Simulation summary

[r2SCAN+rVV10 on rev-vdW-DF2 geometries] bare Cu(111), ordered monolayer of the phosphonic acid C2H7O3P (R-PO(OH)2 → RPO3H* + ½ H2, R = ethyl), 5.21 molecules per nm², 2 per cell (remark: not checked against measurements): SAM formation energy per molecule vs the unfunctionalized surface and gas-phase precursor (negative if exothermic) = -1.67 eV, bare-substrate work function = 4.95 eV